Computed values

With detailed balance with unit sticking on optB88-vdW//rev-vdW-DF2, we obtain for AlH3(ads) on RuAl(100) with Al termination (remark: the same calculation in rev-vdW-DF2 missed its lab check on binding energies) a log10 of the desorption rate constant in s⁻¹ at 200 °C of -7.4, a log10 of the desorption rate constant in s⁻¹ at 300 °C of -3.2 and a log10 of the desorption rate constant in s⁻¹ at 400 °C of -0.3.

Calculations on TiBaO3 in P4mm, tetragonal (tetragonal perovskite structure, in shear on (010) along [100], other stresses relaxed) with r²SCAN (remark: in r2SCAN the structure is unstable, or nearly so, even before it's strained; past the peak, where the crystal may have given way) yield a strain perpendicular to the slip plane at a shear strain of 23.2% of 1.6 %.

Calculations on a substitutional gallium impurity at the titanium site (Ga_Ti) in TiSi2 in Fddd, orthorhombic with r²SCAN (remark: not checked against measurements) yield a heat of solution of gallium (references: bulk Ga and bulk Ti) of 4.11 eV.

With ωB97X-D3(BJ), we obtain for gaseous SiF2(NH2)2⁺ (doublet, cation of: diaminodifluorosilane) a zero-point vibrational energy of 1.600 eV.